Formula & Symmetry & Case & Functional & Remark & Result & experiment \\
\hline
zirconium trialuminide & Pm$\bar{3}$m, #221 & P = 12 GPa & r2SCAN & - & lowest optical phonon at the zone centre (negative if imaginary) 252.3 cm⁻¹ & - \\
TiIrRhPb & I-4m2 & - & r2SCAN & - & density of states within about 0.2 eV of the Fermi level 0.383 states/eV per atom; mean Fermi velocity 2.550 10⁵ m/s & - \\
Ba$_{2}$ScAsS$_{3}$O$_{3}$ & Fmm2, #42 & - & SevenNet-0 (machine-learned potential) & - & volume 19.7 Å³/atom & - \\
HfMoS$_{3}$Te & P3m1, #156 & biaxially strained by -0.8% in the (0001) plane & HSE06 & - & density of states within about 0.2 eV of the Fermi level 0.220 states/eV per atom & - \\
MgCa$_{2}$F$_{6}$ & P$\bar{3}$1m, #162 & -1.5% uniaxial strain parallel to [0001] & r2SCAN & - & volume 13.3 Å³/atom & - \\
RbZn$_{2}$BO$_{3}$Cl$_{2}$ & R32, #155 & - & HSE06 & - & computed smallest direct gap 5.972 eV & - \\
PdAg$_{4}$Sn & C2/m, #12 & - & PBEsol & - & elastic Debye temperature 219.6 K & - \\
AuCa₂N & R3m, no. 160 & - & mTASK & - & electron effective mass 0.20 m_e & - \\
Ba$_{4}$Ge$_{3}$O$_{10}$ & I4/mmm, #139 & -0.75% uniaxial strain parallel to [110] & rigid-ion Morse (force field) & without LO-TO splitting & highest zone-center phonon 720 cm-1 & - \\
PtPdNi2Si2 & P4mm & +1.6% uniaxial strain along [001] & r2SCAN & - & resistivity times mean free path, ρλ (along c) 33.89 10⁻¹⁶ Ω m²; energy relative to the unstrained cell 2.693 meV/atom; uniaxial stress, positive in tension 4.134 GPa & - \\
manganese orthostannate & Cmmm, #65 & - & PBEsol & - & transverse speed of sound in a polycrystal 2.769 km/s; elastic Debye temperature 399.6 K & Mn2SnO4 (spinel, Fd-3m): transverse speed of sound = 3.1 km/s (polycrystal) \\
BeS & F-43m & on the lattice of BeSe & r2SCAN & - & static dielectric constant 8.6 & - \\